{"compound": "Mn2TiGe", "space_group": "Fm-3m", "method": "r2SCAN", "density [g/cm³]": 6.83, "energy above competing phases [meV/atom]": 160, "cohesive energy [eV/atom]": 4.03, "states at Fermi level [per eV per atom]": 0.56}
{"compound": "Sc8HfP", "space_group": "P63/mmc", "method": "r2SCAN", "density [g/cm³]": 3.95, "energy above competing phases [meV/atom]": 95, "cohesive energy [eV/atom]": 4.46, "states at Fermi level [per eV per atom]": 0.68}
{"compound": "U2Ta6N7", "space_group": "Fm-3m", "method": "r2SCAN", "density [g/cm³]": 15.18, "energy above competing phases [meV/atom]": 203, "cohesive energy [eV/atom]": 7.30, "states at Fermi level [per eV per atom]": 0.62}
{"compound": "PTeO4F", "space_group": "No. 85", "method": "r2SCAN+D4", "density [g/cm³]": 4.13, "energy above competing phases [meV/atom]": -26}
{"compound": "Fe2AsF3", "space_group": "No. 2", "method": "r2SCAN+U", "density [g/cm³]": 3.78}
{"compound": "RbSnIO6", "space_group": "No. 182", "method": "r2SCAN+rVV10", "density [g/cm³]": 4.70, "energy above competing phases [meV/atom]": 50, "cohesive energy [eV/atom]": 3.74}
{"compound": "Ag2MnF6", "space_group": "P42/mnm", "method": "r2SCAN+U", "density [g/cm³]": 4.86, "energy above competing phases [meV/atom]": -12}
{"compound": "intermetallic Na3Cd2Bi3", "space_group": "No. 63", "method": "r2SCAN+rVV10", "density [g/cm³]": 6.39, "energy above competing phases [meV/atom]": 58, "cohesive energy [eV/atom]": 2.00, "states at Fermi level [per eV per atom]": 0.074}
{"compound": "CrOF", "space_group": "No. 131", "method": "r2SCAN+rVV10", "density [g/cm³]": 4.12, "energy above competing phases [meV/atom]": 85, "cohesive energy [eV/atom]": 5.18}
{"compound": "LiTlTe", "space_group": "Pnma", "method": "r2SCAN+rVV10", "density [g/cm³]": 6.93, "cohesive energy [eV/atom]": 2.90}
{"compound": "mercury cadmium oxide HgCdO2", "space_group": "No. 12", "method": "r2SCAN", "density [g/cm³]": 8.89, "energy above competing phases [meV/atom]": -23, "cohesive energy [eV/atom]": 2.66}
{"compound": "Li7NbO6", "space_group": "P1", "method": "r2SCAN", "density [g/cm³]": 3.16, "cohesive energy [eV/atom]": 4.81}